Simulation summary

Formula, System, Functional, Average distance between the defect H atom and 2 neighboring Ga atoms [Å]
gallium nitride, "hydrogen–scandium defect pair (H_i–Sc_Ga), Cs geometry, charge q = -1", PBEsol at r2SCAN's lattice, 1.867